Simulation summary

formula & case & method & remark & result \\
\hline
F-terminated amorphous HfO$_2$ (6.7 F nm⁻²) & reaction F* + Hf(MeCp)2Me(OMe) → OMe* + Hf(MeCp)2MeF (Hf(MeCp)2Me(OMe) = methoxo(methyl)bis(methylcyclopentadienyl)hafnium), surface cell area 1.19 nm² & r2SCAN+rVV10 & one patch of a glass that a learned potential made; the slab has a lower form & d_O-Hf (new bond, product state) 1.90 Å \\
clean (100) surface of TiN & Mo(CO)6 adsorbed on a full inhibitor layer of ethanethiol (bound by EtSH → C2H5S* + ½ H2; 5.0 per nm²), less one molecule per cell,, surface cell area 1.78 nm², p = 10 Pa & transition-state theory on rev-vdW-DF2//r2SCAN+rVV10 & not checked against measurements; with estimated vibrations & log10 of the equilibrium site occupancy (fraction of sites) by the intact molecule at 250 °C, neglecting reactions -10.8 \\
bare Ru(0001) & bis(ethylcyclopentadienyl)ruthenium adsorbed on a full inhibitor layer of butyl(dimethylamino)dimethylsilane (bound by SiMe2(nBu)(NMe2) → SiC8H20N* + ½ H2; 1.9 per nm²), less one molecule per cell,, 1.57 nm² cell & transition-state theory on r2SCAN+rVV10 & not checked against measurements; the inhibitors move aside, over an unknown barrier; with estimated vibrations & Arrhenius activation energy of molecular desorption at 250 °C 1.19 eV; log10 of the attempt frequency for molecular desorption in s⁻¹ at 250 °C 18.5; lg(k$_{des}$/s⁻¹), molecular desorption, T = 150 °C 4.3; lg(k$_{des}$/s⁻¹), molecular desorption, T = 250 °C 7.0; lg(k$_{des}$/s⁻¹), molecular desorption, T = 350 °C 8.9 \\
W(110) with a (2×1) overlayer of 0.5 ML O in threefold hollow sites & reaction MoCl5 → MoCl4* + Cl* at a full inhibitor layer of butanethiol (bound by BuSH → C4H9S* + ½ H2; 5.3 per nm²), less one molecule per cell,, surface cell area 1.70 nm² & r2SCAN+rVV10 & not checked against measurements; a product has no bond to the surface, and might desorb; the reference layer relaxed to a lower form & reaction energy from the separated reactants to the adsorbed products -1.81 eV \\